Calculated properties

## Cu5Mn (#65)
PET-OMat-S (machine-learned potential) results
bulk modulus B0: 130 GPa

## Ag2CdS2Se2Si (#5)
r²SCAN results
E_form: -0.5 eV/atom